First-principles data

compound; functional; valence offset (film less substrate) [eV]; conduction offset (film less substrate) [eV]
Fd-3m silicon(100) on top of I4/mmm Ba2ZrS4(001); r2SCAN+rVV10 with HSE06 band edges; 1.44; 1.19
P-3m1 hafnium disulfide (0001) on top of Fm-3m strontium selenide (100); r2SCAN+rVV10 with HSE06 band edges; -1.53; -2.62
C2/m manganese phosphorus trisulfide (001) on top of P-3m1 SrMg2As2(0001); r2SCAN+rVV10 with HSE06 band edges; -2.38; -1.25
P4_2/nmc hafnium oxide (100) on top of I-42d copper aluminum disulfide (110); r2SCAN+rVV10 with HSE06 band edges; -3.18; -0.00975
I-42m Cu2HgGeS4(001) on top of P-31m strontium metaantimonate (10-12); r2SCAN+rVV10 with HSE06 band edges; 3.03; -0.746
P4/nmm ThOS(001) on P63mc CdBr2(0001) [4H polytype]; r2SCAN+rVV10 with HSE06 band edges; 1.27; -0.766
P6_3mc lead iodide (0001) on top of F-43m gallium arsenide (110), fit 2; r2SCAN+rVV10 with HSE06 band edges; -1.46; -0.564
P2_1/m Zn3Mo2O9(001) on top of P2/c yttrium tantalate (010); r2SCAN+rVV10 with HSE06 band edges; 0.869; -0.359
F-43m gallium arsenide (110) on top of R-3m copper indium oxide (11-20), fit 2; r2SCAN+rVV10 with HSE06 band edges; 0.894; 0.513
R-3m KYS2(10-14) on top of Pm-3m barium stannate (100); r2SCAN+rVV10 with HSE06 band edges; 1.82; 2.49
P6_3/mmc tungsten disulfide (0001) on top of P2_1/c Ba3P14(011); r2SCAN+rVV10 with HSE06 band edges; -0.150; -1.08
P4/nmm AgLaOS(001) on top of Pm-3m barium stannate (100); r2SCAN+rVV10 with HSE06 band edges; 0.855; 0.664
Pcca BiGaO3(100) on P4/ncc Sr3SiO5(110), fit 2; r2SCAN+rVV10 with HSE06 band edges; -1.56; -4.23
F-43m zinc telluride (100) on top of Fm-3m nickel oxide (100); r2SCAN+rVV10 with HSE06 band edges; 1.72; -0.878
I-42m Cu2HgSiTe4(110) on top of P3_221 silica(10-11), fit 2; r2SCAN+rVV10 with HSE06 band edges; 6.16; -1.01
P213 ZrOS(100) on Fm-3m YN(100); r2SCAN+rVV10 with HSE06 band edges; -0.261; 2.16